Calculated properties

Within PBEsol, MgB2Se3S [Cm] is found to have an incompressibility of 36 GPa.
Pb2Pd [#140] (fixed PdIn2 cell) was studied in LDA, where its DOS within ~0.2 eV of EF equals 0.444 states/eV per atom.